compound & space group & theory & remark & maximum zone-center phonon frequency (no LO-TO splitting) [cm⁻¹] \\
\hline
HfW2CrN2 & P4mm & LDA & without LO-TO splitting & 654 \\